{"formula": "formation of Pt* and I* from PtI* on the Si-terminated PtSi(011) slab (bulk lattice parameters b < a < c)", "xc": "harmonic transition-state theory on rev-vdW-DF2", "remark": "this method missed its lab check on barriers", "log10(k1/s⁻¹), forward step, T = 200 °C": 9.9, "log10(k1/s⁻¹), forward step, T = 300 °C": 10.3, "log10(k1/s⁻¹), forward step, T = 400 °C": 10.6, "log10 of the reverse rate constant in s⁻¹ at 300 °C, per site at unit coverages": 11.8}